Simulation summary

According to DFT (r2SCAN), NiAs-type RhTe has a ratio of the second-greatest to the greatest of the three principal plasma energies of 0.81, a share of sunlight that a flat surface absorbs of 35 %, a plasmonic quality −ε1/ε2 at 1064 nm of 0.66, a reflectance at 1064 nm of 76 % and a contrast of the reflectance between polarisations at 1064 nm of 16 points. At the DFT (r2SCAN) level, Fe7Co [Im-3m] shows a ratio of the second-greatest to the greatest of the three principal plasma energies of 1, a share of sunlight that a flat surface absorbs of 39 %, a transmittance of daylight through a film 10 nm thick of 24 %, a plasmonic quality −ε1/ε2 at 633 nm of 0.04, a reflectance at 633 nm of 53 % and a contrast of the reflectance between polarisations at 633 nm of 0 points. According to DFT (r2SCAN), Ag8BrCl [Amm2] has a ratio of the second-greatest to the greatest of the three principal plasma energies of 0.89, a share of sunlight that a flat surface absorbs of 41 %, a transmittance of daylight through a film 10 nm thick of 34 %, a plasmonic quality −ε1/ε2 at 633 nm of 0.00, a reflectance at 633 nm of 59 % and a contrast of the reflectance between polarisations at 633 nm of 9 points. According to DFT (r2SCAN), CaRhIn2 [Cmcm] has a ratio of the second-greatest to the greatest of the three principal plasma energies of 0.95, a share of sunlight that a flat surface absorbs of 39 %, a transmittance of daylight through a film 10 nm thick of 36 %, a plasmonic quality −ε1/ε2 at 633 nm of 0.36, a reflectance at 633 nm of 56 % and a contrast of the reflectance between polarisations at 633 nm of 20 points.